Simulation summary

Be1 Mg1 Te2 (Pmn21), calculated at 300 K / r2SCAN+rVV10 / cubic forces at classical thermal displacements percent of harmonic: 19 / four phonon percent of heat carrying phonons scattering: 12 / tunnelling percent of conductivity: 0.00
Mn2 P2 S7 (C2), calculated at 300 K / r²SCAN / cubic forces at classical thermal displacements percent of harmonic: 17 / four phonon percent of heat carrying phonons scattering: 15 / tunnelling percent of conductivity: 5